formula & space group & method & wavelength at the reflectance minimum [nm] & minimum reflectance of the dip [%] \\
\hline
tetragonal Au$_{4}$Ag$_{2}$Sb & I4/mmm & r2SCAN & 620 & 66 \\
LaNiBN & P4/nmm & r2SCAN & 690 & 24 \\
tetragonal BiInMg$_{2}$ & P4/mmm & r2SCAN+rVV10 & 650 & 62 \\
tetragonal GaZn$_{2}$Cu & P4/mmm & r2SCAN & 540 & 71 \\
orthorhombic NiFe$_{3}$Ti$_{4}$ & Pmmm & r2SCAN & 510 & 49 \\
cubic Co$_{3}$Fe & Fm$\bar{3}$m & r2SCAN & 450 & 50 \\
tetragonal Ga$_{4}$CuPd$_{3}$La$_{2}$ & P$\bar{4}$m2 & r2SCAN & 400 & 35 \\
tetragonal AlGaPdNi & P4mm & r2SCAN & 560 & 35 \\
tetragonal InAg$_{3}$Ba$_{2}$Ge$_{4}$ & P$\bar{4}$m2 & r2SCAN & 670 & 43 \\
orthorhombic Co$_{2}$CaSiC & Cmcm & r2SCAN & 740 & 47 \\
tetragonal Ir$_{5}$ZrY$_{4}$ & P4/mmm & r2SCAN & 450 & 33 \\
orthorhombic YLa$_{3}$Ge$_{2}$C & Immm & r2SCAN & 420 & 38 \\
rhombohedral Sn$_{4}$Rh$_{2}$Mg & R$\bar{3}$m & r2SCAN & 520 & 44 \\
tetragonal FeCr$_{4}$V$_{5}$ & P4/mmm & r2SCAN & 720 & 50 \\
orthorhombic Cu$_{2}$NiTa & Pmmn & r2SCAN & 600 & 52 \\
tetragonal CoSrSi & P4/nmm & r2SCAN+rVV10 & 430 & 28 \\
ScNbSnC & P-6m2 & r2SCAN & 430 & 42 \\
cubic GaNiCoZr & F$\bar{4}$3m & r2SCAN & 470 & 38 \\
monoclinic NiCaBa & P2$_{1}$/m & r2SCAN+rVV10 & 540 & 47 \\
orthorhombic GaSr$_{2}$N & Pnma & r2SCAN+rVV10 & 640 & 20 \\
tetragonal Ga$_{4}$Mg$_{5}$Ge & P4/mmm & r2SCAN & 490 & 58 \\
CaRuGe2 & P21/m & r2SCAN & 600 & 42 \\
Rh4AsP & R-3m & r2SCAN & 410 & 34 \\
TiNiAg & I4mm & r2SCAN & 650 & 47 \\
tetragonal ZrGaSe & I4/mmm & r2SCAN & 440 & 41 \\
rhombohedral Al$_{3}$CuRh$_{4}$ & R$\bar{3}$m & r2SCAN & 540 & 47 \\
monoclinic Ti$_{3}$CS$_{3}$ & P2$_{1}$/m & r2SCAN & 420 & 31 \\
tetragonal CuPdCaGe$_{2}$ & I$\bar{4}$m2 & r2SCAN & 500 & 33 \\
La7BiSb2N2 & I4/mmm & r2SCAN+rVV10 & 640 & 22 \\
PrAgAl2 & R-3m & r2SCAN & 740 & 51 \\
tetragonal InAu$_{2}$Sr$_{2}$ & P4/mbm & r2SCAN & 520 & 50 \\
Sc6Pd5Si & Cmmm & r2SCAN & 430 & 26 \\